Simulation summary

- reaction Zn(C2H5)2(g) + MoO2Cl2(g) → Mo(s) + ZnCl2(g) + C2H6(g) + 2 CO(g) + 2 H2(g): r2SCAN+rVV10//rev-vdW-DF2 (remark: this method missed its lab check, putting depositions too far uphill) electronic reaction energy 2.31 eV, reaction free energy with each gas at 1 bar (200 °C) -0.57 eV, reaction free energy with each gas at 1 bar (300 °C) -1.07 eV, reaction free energy with each gas at 1 bar (400 °C) -1.57 eV
- boron nitride in No. 216, Bi on N's site at the coherent twin boundary on (111), rotational twin, charge state 0: HSE06 on r2SCAN geometries (remark: not checked against measurements) segregation energy (on the site nearest the fault plane, negative if bound) -0.398 eV
- S at the fcc Ag Σ9 (221)[1-10] symmetric tilt GB, 0.76 nm² per solute atom: RPBE (remark: only its sign in r2SCAN was checked against measurements) Rice-Wang change in the work of separation per solute atom (negative if embrittling) (solute at its most stable site on either fracture surface) -0.81 eV
- gaseous tantalum pentabromide (TaBr5), Br atom (bonded to Ta; Br-Ta 2.48 Å; one of 2 alike), isolated, in vacuum: HSE06 ΔSCF on r2SCAN+rVV10 geometries (remark: its lab check passed, but lacked some of these elements) core-level Br 3d5/2 binding energy (from the vacuum level, calibrated to one measured line) 75.59 eV, core-level Br 3d5/2 binding-energy shift (relative to Br bonded to H in gaseous HBr) -1.77 eV
- gas-phase reaction Ti(NH2)(NMe2)3 → Ti(NH2)(NMe2)2 + NMe2: CCSD(T)//PBE0-D3(BJ) (remark: not checked against measurements) bond dissociation enthalpy at 298 K 343.6 kJ/mol
- SiIOCH3(ads) → CH3O(ads) + SiI(ads) on NbSi2(10-12) with Si termination: rev-vdW-DF2 (remark: this method missed its lab check; the surface itself rearranges; the barrier may be too low, as DFT didn't follow the whole path) activation barrier from the adsorbed reactant 0.04 eV
- gas-phase reaction Co(CO)2(NO)(OH2) → Co(CO)2(NO) + H2O: a collision-limit estimate on r2SCAN-D4//PBE0-D3(BJ) (remark: not checked against measurements; the program warned about an electronic state) log10 of an upper bound on the high-pressure rate constant in s⁻¹ (200 °C) 10.3, log10 of an upper bound on the high-pressure rate constant in s⁻¹ (300 °C) 11.5, log10 of an upper bound on the high-pressure rate constant in s⁻¹ (400 °C) 12.3
- single Cd atom on free-standing graphene with a C monovacancy whose 3 edge atoms are substituted by N, TS for passing through the sheet: r2SCAN+rVV10 distance from the sheet's mid-plane 0.05 Å, Bader charge of Cd 1.17 e, Hirshfeld moment of Cd 0.00 μB, net spin moment 0 μB, shortest Cd-N distance 1.91 Å, deformation energy of the sheet 3.67 eV
- VSi2 in P6222, randomly placed Si vacancies, 12.2 per 100 lattice sites, or 18% of the Si sites: r2SCAN on PBEsol geometries (remark: the lattice partly rebuilt itself on relaxing; a cell changed shape, which a film might not allow) rough share of the projected density of states at the Fermi level (on V) 91 %, rough share of the projected density of states at the Fermi level (on Si) 9 %
- amorphous In-Ga-Zn-O (In:Ga:Zn = 3:1:1), In atom (bonded to 5 O and 1 H; to 6 O without the defect; 1.85 Å from the defect) at an O vacancy holding one H (charge -1; as H on metal; the missing O was bonded to 2 In and 2 Zn; nearest metals Ga at 1.6 Å, In at 1.6 Å, Zn at 2.1 Å, Ga at 3.2 Å and Zn at 3.4 Å): LAK on r2SCAN geometries (remark: such values missed their lab check, which had only other elements; a learned potential made the glass; it may ionize in a larger cell; metals trap two of the electrons, and in HSE06 such forms are almost never as stable as charge +1) quadrupole coupling C_Q of ¹¹⁵In -133 MHz
- electron-impact cracking of MoOCl(OH) gas to MoCl(OH)⁺ + O + 2e⁻: B2GP-PLYP-D3(BJ)//ωB97X-D3(BJ) (remark: not checked against measurements) thermochemical threshold energy at 0 K 14.71 eV
- heavily doped GaAs (F-43m) with 1.56% substitution of As by N ([N] = 3.4×10²⁰ cm⁻³), regularly spaced neutral dopants, constrained to the pristine r2SCAN cell, no SO coupling: LAK on r2SCAN geometries (remark: not checked against measurements) shift of the valence band edge on doping (aligned at the host's cores) -0.015 eV, spectral weight kept by the valence band edge 97 %, share of the valence band edge on N 0.6 %
- cubic zirconium(III) nitride, substitutional vanadium impurity at the zirconium site: r2SCAN (remark: not checked against measurements) isotropic principal value of the elastic dipole (positive if it expands the crystal) -6.6 eV
- clean (100) surface of TiN, H2 adsorbed on a full inhibitor layer of bis(dimethylamino)dimethylsilane (bound by SiMe2(NMe2)2 → SiC4H12N* + C2H6N*; 1.1 per nm²), 1.78 nm² supercell: RPBE//r2SCAN+rVV10 (remark: r2SCAN+rVV10 missed its lab check on layers' densities and losses) molecular adsorption energy (negative if bound) 0.33 eV
- gaseous Sn(NH2)4⁻, doublet, anion of: tetraamidotin: ωB97X-D3(BJ) zero-point energy 2.682 eV
- the gas-phase addition Ta((CH3)3CN)(N(CH3)2)3 + H2O → Ta((CH3)3CNH)(N(CH3)2)3(OH): transition-state theory with Eckart tunneling on ωB97M-V//ωB97X-D3(BJ) (remark: not checked against measurements; may be far slower at low pressure) log10 of the reaction probability per collision (100 °C, high-pressure limit) -5.7, log10 of the reaction probability per collision (200 °C, high-pressure limit) -5.5, log10 of the reaction probability per collision (300 °C, high-pressure limit) -5.3, log10 of the reaction probability per collision (400 °C, high-pressure limit) -5.1